| Crystal | Space group | Functional | Result |
|---|---|---|---|
| Pt2 Rh1 | Immm, orthorhombic | r2SCAN | maximum on-site magnetic moment 1.15 μ_B; net magnetization 0.53 T; magnitude of the spin polarisation of the Fermi-level density of states 2 %; energetic preference for ferromagnetism over the lowest-lying alternative ordering 38 meV per magnetic atom |
| Zr8C3N2 | C2/m | r2SCAN+rVV10 | B0 165 GPa |